## V₆Fe₇ (101̄1) [R3̄m, no. 166], 11.8-Å-thick slab
PBEsol results
remark: doubtful
magnetic moment per atom: 0.29 μB/atom